Relaxed structures from a DFT study of Ge on Al's site at the Sb core of the 90° Shockley partial in AlSb (F-43m)

They can include metastable forms and reference structures, such as a clean host or a free molecule. Learned potentials proposed many of the starting structures, and made any amorphous part.

The host after the guest has left (288 Al and 288 Sb atoms), relaxed in r2SCAN:
576
Lattice="21.3824 -21.4636 0.0156 23.9224 21.4636 -0.0279 0 0 17.4789" pbc="T T T"
Sb 24.624 -14.75 0.029
Al 19.571 -13.87 0.045
Sb 11.955 -11.197 0.029
Sb 19.56 -11.186 0.023
Al 14.494 -10.284 0.013
Al 22.091 -10.286 0.006
Al 9.382 -6.673 0.03
Al 17.106 -6.71 0.002
Sb 9.29 -3.989 0.043
Sb 8.291 3.134 0.004
Al 35.849 7.549 0.015
Sb 20.739 10.25 -0.01
Sb 28.26 10.299 -0.015
Al 23.234 11.178 -0.008
Al 30.793 11.193 -0.016
Sb 23.204 13.853 0.022
Sb 30.776 13.878 0.002
Al 18.212 14.624 0.026
Al 25.708 14.763 0.018
Sb 22.232 -18.336 0.091
Al 24.73 -17.425 0.062
Sb 17.038 -14.779 0.055
Sb 39.53 -4.182 0.105
Al 4.183 -3.115 0.061
Al 8.658 0.454 0.099
Sb 38.517 3.043 0.076
Al 41.055 4 0.076
Sb 25.596 17.438 0.051
Al 20.567 18.311 0.078
Sb 41.545 -0.484 0.216
Sb 3.795 -0.448 0.163
Al 1.242 0.461 0.157
Al 15.098 0.659 0.291
Al 38.973 0.396 0.352
Al 12.72 0.663 1.433
Al 34.071 0.402 1.842
Sb 13.333 -3.908 2.033
Sb 31.487 -0.449 1.982
Sb 30.829 -11.163 2.137
Al 33.346 -10.338 2.141
Sb 33.347 -7.688 2.123
Al 35.872 -6.928 2.123
Al 28.431 -6.686 2.131
Al 13.272 -6.617 2.13
Sb 35.868 -4.299 2.056
Sb 28.566 -4.009 2.108
Al 23.593 -3.119 2.149
Al 31.087 -3.111 2.079
Al 26.464 0.476 2.1
Sb 26.793 3.144 2.127
Sb 34.507 3.054 2.085
Sb 11.923 3.169 2.059
Al 29.351 4.046 2.107
Al 14.372 4.143 2.137
Sb 29.473 6.728 2.14
Al 9.467 7.648 2.109
Al 16.965 7.571 2.149
Al 32.026 7.605 2.143
Sb 16.988 10.219 2.141
Sb 20.851 -14.757 2.231
Sb 28.357 -14.71 2.173
Al 15.737 -13.906 2.238
Al 23.367 -13.854 2.211
Sb 15.75 -11.2 2.21
Sb 23.348 -11.178 2.19
Al 18.291 -10.294 2.21
Al 25.859 -10.261 2.175
Al 10.696 -10.246 2.215
Sb 18.349 -7.603 2.203
Sb 25.914 -7.587 2.157
Sb 10.717 -7.529 2.212
Al 20.896 -6.713 2.181
Sb 5.5 -3.989 2.248
Sb 21.042 -4.033 2.178
Al 15.979 -3.093 2.155
Sb 16.531 -0.464 2.245
Sb 23.912 -0.45 2.151
Al 19.04 0.428 2.182
Sb 4.596 3.125 2.228
Sb 19.288 3.097 2.155
Al 37.142 3.872 2.232
Al 21.799 4.01 2.152
Al 7.053 4.093 2.163
Sb 37.122 6.596 2.209
Sb 21.924 6.683 2.158
Sb 14.442 6.782 2.153
Al 24.434 7.609 2.155
Sb 24.486 10.287 2.176
Sb 32.079 10.303 2.167
Al 19.486 11.113 2.177
Al 27.003 11.201 2.175
Sb 19.464 13.772 2.208
Sb 26.986 13.882 2.202
Al 21.937 14.732 2.21
Al 29.509 14.791 2.196
Al 24.301 18.332 2.238
Sb 18.443 -18.344 2.297
Al 20.962 -17.431 2.271
Al 38.291 -3.332 2.301
Al 8.027 -3.047 2.268
Al 5.097 0.472 2.317
Sb 21.821 17.407 2.254
Sb 23.913 21.001 2.298
Sb 7.702 -0.372 2.44
Al 42.752 0.454 2.382
Sb 37.873 -0.702 2.608
Sb 35.187 -0.698 3.958
Sb 12.774 -0.413 3.966
Al 34.743 -3.328 4.22
Al 30.26 0.479 4.188
Al 29.604 -10.273 4.327
Sb 29.635 -7.606 4.317
Al 32.151 -6.761 4.304
Al 24.679 -6.693 4.341
Sb 32.219 -4.091 4.268
Sb 24.832 -4.018 4.325
Al 27.362 -3.097 4.294
Al 12.166 -3.018 4.275
Sb 27.709 -0.432 4.264
Sb 15.544 3.107 4.3
Sb 23.023 3.112 4.336
Sb 30.616 3.141 4.284
Al 18.054 3.984 4.334
Al 25.554 4.042 4.318
Al 33.213 3.98 4.277
Al 10.725 4.124 4.273
Sb 18.172 6.651 4.332
Sb 25.689 6.723 4.335
Sb 33.291 6.676 4.324
Sb 10.711 6.777 4.28
Al 13.209 7.638 4.335
Al 20.677 7.558 4.344
Al 28.22 7.637 4.329
Sb 13.21 10.282 4.321
Al 15.74 11.071 4.322
Sb 15.738 13.711 4.302
Al 24.737 -17.421 4.426
Sb 17.041 -14.787 4.425
Sb 24.624 -14.748 4.395
Al 19.573 -13.876 4.415
Al 27.124 -13.838 4.372
Sb 11.958 -11.2 4.399
Sb 19.564 -11.194 4.39
Sb 27.098 -11.166 4.355
Al 14.485 -10.251 4.385
Al 22.093 -10.291 4.375
Sb 22.155 -7.612 4.359
Sb 14.517 -7.537 4.352
Al 17.083 -6.678 4.385
Al 9.461 -6.552 4.402
Sb 17.186 -3.988 4.387
Sb 9.489 -3.816 4.415
Al 4.153 -3.123 4.425
Al 19.781 -3.128 4.36
Sb 3.768 -0.454 4.445
Sb 20.138 -0.465 4.424
Al 15.279 0.426 4.411
Al 22.694 0.446 4.358
Sb 38.516 3.041 4.447
Sb 8.231 3.257 4.376
Al 41.055 3.994 4.447
Al 35.851 7.546 4.385
Sb 20.724 10.227 4.36
Sb 28.286 10.325 4.354
Al 23.22 11.164 4.362
Al 30.823 11.238 4.353
Sb 23.191 13.841 4.391
Sb 30.842 13.943 4.371
Al 18.216 14.629 4.397
Al 25.694 14.754 4.387
Sb 25.573 17.429 4.418
Al 20.573 18.314 4.45
Sb 22.236 -18.332 4.455
Sb 39.533 -4.178 4.477
Al 1.227 0.464 4.482
Sb 41.551 -0.482 4.6
Al 38.974 0.394 4.728
Al 8.806 0.67 4.707
Al 11.181 0.658 5.801
Al 34.065 0.401 6.212
Sb 35.866 -4.298 6.425
Al 31.086 -3.112 6.449
Sb 31.48 -0.449 6.353
Sb 11.902 3.17 6.438
Sb 30.83 -11.174 6.508
Al 25.859 -10.261 6.537
Al 33.34 -10.329 6.517
Sb 33.344 -7.681 6.496
Sb 25.913 -7.586 6.525
Al 35.871 -6.927 6.494
Al 20.902 -6.72 6.543
Al 28.429 -6.683 6.501
Sb 21.051 -4.043 6.528
Sb 28.564 -4.006 6.481
Sb 13.324 -3.902 6.546
Al 23.601 -3.125 6.511
Sb 23.957 -0.46 6.509
Al 26.494 0.477 6.463
Sb 19.261 3.086 6.524
Sb 26.8 3.146 6.497
Sb 34.505 3.052 6.455
Al 14.396 4.04 6.495
Al 21.782 3.997 6.517
Al 29.355 4.048 6.476
Sb 14.428 6.705 6.505
Sb 21.917 6.673 6.526
Sb 29.475 6.73 6.509
Al 16.945 7.547 6.513
Al 9.471 7.631 6.479
Al 24.428 7.601 6.521
Al 32.027 7.606 6.51
Sb 16.98 10.2 6.507
Sb 24.48 10.279 6.542
Sb 32.078 10.304 6.535
Al 19.479 11.105 6.546
Al 26.997 11.191 6.54
Al 20.966 -17.434 6.64
Sb 20.853 -14.758 6.602
Sb 28.352 -14.708 6.571
Al 15.736 -13.908 6.601
Al 23.37 -13.856 6.582
Sb 15.75 -11.203 6.567
Sb 23.348 -11.178 6.561
Al 18.293 -10.302 6.571
Al 10.695 -10.248 6.578
Sb 18.356 -7.615 6.553
Sb 10.715 -7.532 6.583
Al 13.267 -6.614 6.557
Sb 5.474 -4.017 6.595
Al 7.992 -3.069 6.586
Al 15.941 -3.06 6.596
Al 18.84 0.432 6.601
Sb 4.585 3.136 6.601
Al 37.14 3.871 6.602
Al 7.055 4.096 6.587
Sb 37.121 6.596 6.58
Sb 19.464 13.768 6.578
Sb 26.974 13.869 6.565
Al 21.937 14.732 6.582
Al 29.496 14.771 6.553
Sb 21.827 17.41 6.627
Al 24.308 18.337 6.614
Sb 18.447 -18.345 6.669
Al 38.29 -3.332 6.671
Sb 7.392 -0.444 6.691
Al 4.892 0.465 6.663
Sb 23.962 21.012 6.672
Sb 16.226 -0.387 6.76
Al 42.784 0.454 6.755
Sb 37.866 -0.703 6.978
Sb 35.184 -0.699 8.327
Sb 11.152 -0.44 8.325
Sb 32.22 -4.089 8.638
Al 34.744 -3.328 8.59
Al 11.815 -3.045 8.64
Sb 27.702 -0.43 8.647
Al 30.256 0.48 8.564
Al 33.212 3.982 8.647
Al 10.737 4.113 8.634
Al 27.111 -13.807 8.744
Sb 27.093 -11.145 8.725
Al 22.091 -10.286 8.746
Al 29.604 -10.27 8.692
Sb 14.548 -7.586 8.718
Sb 22.148 -7.606 8.733
Sb 29.637 -7.604 8.684
Al 32.151 -6.757 8.676
Al 17.106 -6.71 8.742
Al 24.676 -6.695 8.713
Sb 17.244 -4.031 8.73
Sb 24.824 -4.018 8.7
Al 19.817 -3.146 8.72
Al 27.356 -3.096 8.667
Sb 20.183 -0.485 8.71
Al 22.72 0.443 8.686
Sb 8.291 3.134 8.743
Sb 23.016 3.111 8.7
Sb 30.615 3.142 8.655
Sb 15.615 3.249 8.716
Al 25.547 4.036 8.684
Al 18.118 4.055 8.71
Sb 18.199 6.706 8.703
Sb 25.678 6.713 8.704
Sb 33.289 6.678 8.694
Sb 10.702 6.764 8.664
Al 13.21 7.608 8.688
Al 20.701 7.588 8.713
Al 28.208 7.619 8.698
Sb 13.209 10.26 8.68
Sb 20.739 10.25 8.729
Sb 28.26 10.299 8.724
Al 15.737 11.06 8.688
Al 23.234 11.178 8.731
Al 30.793 11.193 8.724
Sb 15.735 13.703 8.67
Sb 30.776 13.878 8.741
Sb 22.232 -18.336 8.831
Al 24.73 -17.425 8.801
Sb 17.038 -14.779 8.794
Sb 24.624 -14.75 8.769
Al 19.572 -13.87 8.784
Sb 11.955 -11.197 8.769
Sb 19.56 -11.186 8.763
Al 14.494 -10.284 8.753
Al 9.382 -6.673 8.77
Sb 39.529 -4.182 8.845
Sb 9.29 -3.989 8.782
Al 4.183 -3.115 8.801
Al 8.658 0.454 8.838
Sb 38.517 3.043 8.815
Al 41.055 4 8.815
Al 35.849 7.549 8.755
Sb 23.204 13.853 8.761
Al 18.212 14.624 8.765
Al 25.708 14.763 8.758
Sb 25.596 17.438 8.79
Al 20.567 18.311 8.818
Sb 3.795 -0.448 8.902
Al 1.242 0.461 8.896
Sb 41.545 -0.484 8.956
Al 15.098 0.659 9.03
Al 38.973 0.396 9.091
Al 12.72 0.663 10.172
Al 34.071 0.402 10.581
Sb 31.487 -0.449 10.721
Sb 35.868 -4.299 10.795
Sb 28.566 -4.009 10.848
Sb 13.333 -3.908 10.773
Al 31.087 -3.111 10.818
Al 26.464 0.476 10.839
Sb 34.507 3.054 10.824
Sb 11.923 3.169 10.799
Al 29.351 4.046 10.847
Al 9.467 7.648 10.848
Sb 28.357 -14.71 10.912
Sb 15.75 -11.2 10.95
Sb 23.348 -11.178 10.929
Sb 30.829 -11.163 10.876
Al 18.291 -10.294 10.949
Al 25.859 -10.261 10.914
Al 33.346 -10.338 10.88
Sb 33.347 -7.688 10.863
Sb 18.349 -7.603 10.942
Sb 25.914 -7.587 10.897
Al 35.872 -6.928 10.862
Al 20.896 -6.713 10.921
Al 28.431 -6.686 10.87
Al 13.272 -6.617 10.87
Sb 21.042 -4.033 10.918
Al 15.979 -3.093 10.895
Al 23.593 -3.119 10.888
Sb 23.912 -0.45 10.891
Al 19.04 0.428 10.921
Sb 19.288 3.097 10.894
Sb 26.793 3.144 10.866
Al 21.799 4.01 10.892
Al 7.053 4.093 10.902
Al 14.372 4.142 10.877
Sb 37.122 6.596 10.949
Sb 21.924 6.683 10.898
Sb 29.473 6.728 10.879
Sb 14.442 6.782 10.893
Al 16.965 7.571 10.889
Al 24.434 7.609 10.894
Al 32.026 7.605 10.883
Sb 16.988 10.219 10.88
Sb 24.486 10.287 10.915
Sb 32.079 10.303 10.906
Al 19.486 11.113 10.916
Al 27.003 11.201 10.914
Sb 19.464 13.773 10.948
Sb 26.986 13.882 10.941
Al 21.937 14.732 10.949
Al 29.509 14.791 10.936
Sb 18.443 -18.344 11.037
Al 20.962 -17.431 11.01
Sb 20.851 -14.757 10.97
Al 15.737 -13.906 10.977
Al 23.367 -13.854 10.95
Al 10.696 -10.246 10.955
Sb 10.717 -7.529 10.951
Sb 5.5 -3.989 10.987
Al 38.291 -3.332 11.041
Al 8.027 -3.047 11.008
Sb 16.531 -0.464 10.984
Sb 4.596 3.125 10.967
Al 37.141 3.872 10.971
Sb 21.821 17.407 10.994
Al 24.301 18.332 10.978
Sb 23.913 21.001 11.037
Al 5.097 0.472 11.057
Al 42.752 0.454 11.122
Sb 7.702 -0.372 11.18
Sb 37.873 -0.702 11.347
Sb 35.187 -0.698 12.698
Sb 12.774 -0.413 12.705
Al 30.26 0.48 12.927
Al 32.152 -6.761 13.043
Sb 32.219 -4.091 13.007
Al 34.743 -3.328 12.959
Al 27.362 -3.097 13.034
Al 12.166 -3.018 13.015
Sb 27.709 -0.432 13.004
Sb 15.544 3.107 13.039
Sb 30.616 3.141 13.024
Al 33.213 3.98 13.016
Al 10.725 4.124 13.012
Sb 10.711 6.777 13.019
Sb 15.738 13.711 13.042
Sb 24.624 -14.748 13.134
Al 27.124 -13.838 13.111
Sb 11.958 -11.2 13.138
Sb 19.564 -11.194 13.13
Sb 27.098 -11.166 13.095
Al 14.485 -10.251 13.124
Al 22.093 -10.291 13.115
Al 29.604 -10.273 13.066
Sb 22.155 -7.612 13.099
Sb 29.635 -7.606 13.056
Sb 14.517 -7.537 13.092
Al 17.083 -6.678 13.125
Al 24.679 -6.693 13.08
Al 9.461 -6.552 13.142
Sb 17.186 -3.988 13.127
Sb 24.832 -4.018 13.065
Al 19.781 -3.128 13.099
Al 22.694 0.446 13.097
Sb 23.023 3.112 13.075
Sb 8.231 3.257 13.115
Al 18.054 3.984 13.073
Al 25.554 4.042 13.057
Sb 18.172 6.651 13.072
Sb 25.689 6.723 13.074
Sb 33.291 6.676 13.063
Al 35.851 7.546 13.124
Al 13.209 7.638 13.074
Al 20.677 7.558 13.084
Al 28.22 7.637 13.068
Sb 20.724 10.227 13.099
Sb 13.21 10.282 13.06
Sb 28.286 10.325 13.093
Al 15.74 11.071 13.061
Al 23.22 11.164 13.102
Al 30.823 11.238 13.092
Sb 23.191 13.841 13.131
Sb 30.842 13.943 13.111
Al 18.216 14.629 13.137
Al 25.694 14.754 13.126
Sb 22.236 -18.332 13.194
Al 24.737 -17.42 13.165
Sb 17.041 -14.787 13.165
Al 19.573 -13.876 13.154
Sb 39.533 -4.178 13.216
Sb 9.489 -3.816 13.155
Al 4.153 -3.123 13.165
Sb 3.768 -0.454 13.185
Sb 20.138 -0.465 13.164
Al 15.279 0.426 13.15
Al 1.227 0.464 13.222
Sb 38.516 3.041 13.186
Al 41.055 3.994 13.186
Sb 25.573 17.429 13.157
Al 20.573 18.314 13.189
Sb 41.55 -0.482 13.339
Al 8.806 0.67 13.447
Al 38.974 0.394 13.467
Al 11.181 0.658 14.54
Al 34.065 0.4 14.951
Sb 31.479 -0.449 15.092
Sb 30.83 -11.174 15.247
Sb 33.344 -7.681 15.235
Al 35.871 -6.927 15.233
Al 28.429 -6.683 15.24
Sb 35.866 -4.298 15.165
Sb 28.564 -4.006 15.22
Al 31.086 -3.112 15.188
Sb 23.957 -0.46 15.249
Al 26.494 0.477 15.202
Sb 26.8 3.146 15.236
Sb 34.505 3.052 15.194
Sb 11.902 3.17 15.178
Al 14.396 4.04 15.234
Al 29.355 4.048 15.215
Sb 14.428 6.705 15.245
Sb 29.475 6.73 15.249
Al 9.471 7.631 15.219
Al 32.027 7.606 15.249
Sb 16.98 10.2 15.246
Sb 20.853 -14.758 15.342
Sb 28.352 -14.708 15.311
Al 15.736 -13.908 15.34
Al 23.37 -13.856 15.322
Sb 15.75 -11.203 15.306
Sb 23.348 -11.178 15.301
Al 18.293 -10.302 15.311
Al 25.859 -10.261 15.276
Al 33.34 -10.329 15.256
Al 10.695 -10.248 15.318
Sb 18.356 -7.615 15.293
Sb 25.913 -7.586 15.265
Sb 10.715 -7.532 15.322
Al 20.902 -6.72 15.282
Al 13.267 -6.614 15.296
Sb 5.474 -4.017 15.334
Sb 21.051 -4.043 15.267
Sb 13.324 -3.902 15.285
Al 7.992 -3.069 15.325
Al 15.941 -3.06 15.336
Al 23.601 -3.125 15.251
Al 18.84 0.432 15.341
Sb 4.585 3.136 15.34
Sb 19.261 3.086 15.264
Al 37.139 3.871 15.341
Al 21.782 3.997 15.256
Al 7.055 4.096 15.326
Sb 37.121 6.596 15.32
Sb 21.917 6.673 15.266
Al 16.945 7.547 15.252
Al 24.428 7.601 15.26
Sb 24.48 10.279 15.282
Sb 32.078 10.304 15.275
Al 19.479 11.105 15.285
Al 26.997 11.191 15.28
Sb 19.464 13.768 15.317
Sb 26.974 13.869 15.304
Al 21.937 14.732 15.321
Al 29.496 14.771 15.292
Sb 18.447 -18.345 15.408
Al 20.966 -17.434 15.38
Al 38.29 -3.332 15.41
Sb 7.392 -0.444 15.43
Al 4.892 0.465 15.402
Sb 21.827 17.41 15.367
Al 24.308 18.337 15.354
Sb 23.961 21.012 15.411
Sb 16.226 -0.387 15.5
Al 42.784 0.454 15.495
Sb 37.866 -0.703 15.718
Sb 35.184 -0.699 17.066
Sb 11.152 -0.44 17.065
Al 34.744 -3.328 17.33
Al 30.256 0.48 17.303
Al 29.604 -10.27 17.432
Sb 29.637 -7.604 17.424
Al 32.151 -6.757 17.416
Sb 32.22 -4.089 17.378
Sb 24.824 -4.018 17.44
Al 27.356 -3.096 17.406
Al 11.815 -3.045 17.379
Sb 20.183 -0.485 17.45
Sb 27.702 -0.43 17.386
Al 22.72 0.443 17.426
Sb 23.016 3.111 17.439
Sb 30.615 3.142 17.395
Al 25.547 4.036 17.423
Al 33.212 3.982 17.386
Al 10.737 4.113 17.374
Al 18.118 4.055 17.449
Sb 18.199 6.706 17.442
Sb 25.678 6.713 17.444
Sb 33.289 6.678 17.433
Sb 10.702 6.764 17.404
Al 13.21 7.608 17.427
Al 28.208 7.619 17.438
Sb 13.209 10.26 17.42
Al 15.737 11.06 17.427
Sb 15.735 13.703 17.409
Al 27.111 -13.807 17.483
Sb 27.093 -11.145 17.465
Sb 14.548 -7.586 17.458
Sb 22.148 -7.606 17.473
Al 24.676 -6.695 17.452
Sb 17.244 -4.031 17.469
Al 19.817 -3.146 17.459
Sb 15.615 3.249 17.456
Al 20.701 7.588 17.452
